Mn3GeC [I4/mcm], neutral C vacancy, C-rich by DFT (r2SCAN) → energy of formation with atoms fixed at their unrelaxed positions 0.92 eV, change in net magnetisation 4.5 μB
hexagonal WC [#187], neutral C vacancy, μ_C at the C-rich limit by DFT (r2SCAN) → energy of formation with atoms fixed at their unrelaxed positions 2.75 eV, change in net magnetisation 0.0 μB
Gd3CuO6 [#2], neutral Cu vacancy, μ_Cu at the Cu-rich limit by DFT (r2SCAN) → energy of formation with atoms fixed at their unrelaxed positions 6.09 eV, change in net magnetisation 1 μB
Ta3Ga2 [#127], neutral Ta vacancy, 4h site at (0.18, 0.68, 0.5), Ta-rich conditions by DFT (r2SCAN) → energy of formation with atoms fixed at their unrelaxed positions 3.79 eV, change in net magnetisation 0.0 μB
ε-Cu3Sn [Cmcm], neutral Sn vacancy, site 4c at 0 0.93 0.25, Sn-rich by DFT (r2SCAN) (remark: ends as Cu on Sn's site beside a vacancy of Cu) → energy of formation with atoms fixed at their unrelaxed positions 1.82 eV, change in net magnetisation 0.0 μB
Y8SiTe3Se3 [#166], neutral Te vacancy, μ_Te at the Te-rich limit by r²SCAN+rVV10 → energy of formation with atoms fixed at their unrelaxed positions 4.12 eV
SrSe3 [#113], neutral Sr vacancy, μ_Sr at the Sr-rich limit by r²SCAN+rVV10 → energy of formation with atoms fixed at their unrelaxed positions 6.52 eV
Ca2Cu9Zn3 [#21], neutral Zn vacancy, 2d site (0, 0, 0.5), under Zn-rich conditions by DFT (r2SCAN) → energy of formation with atoms fixed at their unrelaxed positions 1.81 eV, change in net magnetisation 0.0 μB